Calculations on B2 AgMg(110) surface (Pm-3m) (13.9 Å film) with DFT (PBE) (remark: doubtful: it includes the strain energy of another functional's geometry) yield a surface formation energy of 0.87 J m-2.

Calculations on MoW<sub>5</sub>(010) surface (Cmmm) (4.5 Å film) with DFT-LDA (remark: doubtful: it includes the strain energy of another functional's geometry) yield a surface formation energy of 3.39 J m-2.

With PET-OMAD-S (machine-learned potential), we obtain for rutile tungsten(IV) oxide(100) surface (7.5 Å film) a surface formation energy of 1.69 J m-2.

With DFT (PBEsol), we obtain for aluminium nitride(110) surface (F-43m) (6.2 Å film) (remark: doubtful: it includes the strain energy of another functional's geometry) a surface formation energy of 2.37 J m-2.

Calculations on elemental magnesium(311) surface (Fm-3m) (8.1 Å film) with EAM (force field) yield a surface formation energy of 0.45 J m-2. In the lab, Mg (P63/mmc) shows a mean surface energy of 0.79 J/m².

With rigid-ion Morse (force field), we obtain for Co<sub>3</sub>MgO<sub>4</sub>(100) surface (C2/m) (14.3 Å film) (remark: not the ground state) a surface formation energy of 2.51 J m-2.

With DFT (PBEsol), we obtain for wurtzite magnesium monoxide(11-20) surface (P6<sub>3</sub>mc) (8.3 Å film) a surface formation energy of 1.47 J m-2. Experiment gives MgO (Fm-3m) a mean surface energy of 1 J/m² (298 K, in vacuum).

Calculations on the (100) facet of stishovite (silicon(IV) oxide) (P4<sub>2</sub>/mnm) (14.7 Å film) with SevenNet-l3i5+D3(BJ) (machine-learned potential) yield a surface formation energy of 1.55 J m-2. As measured, SiO2 (phase not stated) has a mean surface energy of 0.3 J/m².

Calculations on the (010) surface of SnSiO4 (Cmmm) (12.9 Å film) with DFT (PBEsol) yield a surface formation energy of 1.24 J m-2.

With RPBE, we obtain for the (010) surface of Pt4InSb (C2/m) (5.9 Å film) (remark: doubtful: it includes the strain energy of another functional's geometry) a surface formation energy of 1.07 J m-2.

With PBE+D3, we obtain for zinc-blende cadmium monosulfide(110) surface (F-43m) (12.4 Å film) a surface formation energy of 0.62 J m-2.

Calculations on dizirconium silicide(101) surface (I4/mcm) (10.3 Å film) with DFT (PBEsol) yield a surface formation energy of 2.19 J m-2.

With DFT (PBEsol), we obtain for AlIn<sub>2</sub>NSb<sub>2</sub>(100) surface (I-4m2) (6.2 Å film) a surface formation energy of 0.53 J m-2.

Calculations on sodium bismuth disulfide(11-20) surface (R-3m) (4.0 Å film) with DFT (PBEsol) yield a surface formation energy of 0.33 J m-2.

With DFT (PBE), we obtain for AlGaInP<sub>3</sub>(11-20) surface (P3m1) (4.0 Å film) (remark: doubtful: it includes the strain energy of another functional's geometry) a surface formation energy of 0.59 J m-2.

With PET-OMat-S (machine-learned potential), we obtain for Zr<sub>2</sub>CN(110) surface (P4/mmm) (4.7 Å film) a surface formation energy of 1.41 J m-2.

Calculations on the (10-11) surface of rhombohedral Sb (R-3m) (7.2 Å film) with DFT (PBE) yield a surface formation energy of 0.25 J m-2.

Calculations on face-centered cubic copper(111) surface (6.3 Å film) with DFT-LDA yield a surface formation energy of 1.82 J m-2. Experiment gives Cu (Fm-3m) a mean surface energy of 1.67 J/m².

Calculations on a (11-20)-oriented ThPd2H2 surface (P6/mmm) (4.6 Å film) with MACE-MPA-0 (machine-learned potential) yield a surface formation energy of 0.82 J m-2.

Calculations on Fe<sub>6</sub>Mn(001) surface (C2/m) (11.3 Å film) with DFT (PBE) (remark: doubtful) yield a surface formation energy of 2.60 J m-2.

Calculations on ZnCd<sub>2</sub>Se<sub>3</sub>(100) surface (I-4m2) (8.5 Å film) with Stillinger-Weber (force field) yield a surface formation energy of 0.82 J m-2.

With PET-OMAD-S+D3(BJ) (machine-learned potential), we obtain for Cd<sub>2</sub>P<sub>3</sub>I(001) surface (C2/c) (7.4 Å film) a surface formation energy of 0.99 J m-2.

Calculations on the (100) surface of In3PAsSb (Imm2) (11.1 Å film) with r2SCAN meta-GGA (remark: doubtful: it includes the strain energy of another functional's geometry) yield a surface formation energy of 0.53 J m-2.

Calculations on ordered Ga<sub>0.6</sub>In<sub>0.4</sub>Sb(11-20) surface (R3m) (8.9 Å film) with DFT-LDA (remark: doubtful: it includes the strain energy of another functional's geometry) yield a surface formation energy of 0.57 J m-2.